Computed values

| compound | space group | theory | remark | clamped-ion electro-optic coefficient r41 [pm/V] |
|---|---|---|---|---|
| zinc-blende AlP | F-43m | DFT-r2SCAN | signs depend on the cell's orientation | -1.27 |